Task: estimate the PBEsol result for MgSnZn₂Te₄ (No. 82).
Answer: mean electron mass 0.42 electron masses

Q: What does LDA give for Hf₂ZrS₄Se₂ (No. 156)?
A: The mean electron mass is 0.54 electron masses.

Q: What does MS-PBEl give for LaScCS (R3m)?
A: The mean electron mass is 0.49 electron masses.

Task: estimate the TPSS result for K2SnBr4 (C2/m).
Answer: mean electron mass 0.67 electron masses